Calculated properties

r2SCAN+rVV10 gives the band of the bend of OH bonded to Hf and Si (mixed with the Si-O stretch of OH bonded to Si; bend of OH bonded to Si; the higher in wavenumber of 2 such; 2 modes per cell) at the reacting site before the step Hf-O-H* + ZrCl4 → Hf-O-ZrCl3* + HCl (earlier: HfCl4 binds at O-H and loses Cl as HCl, then H2O replaces the grafted group's Cl with OH, releasing HCl (three times)) on hydroxylated α-cristobalite SiO2(101) (single silanols, 4.9 OH/nm²) (1.6 nm² surface cell) a share of the named motion in the band of 34 %.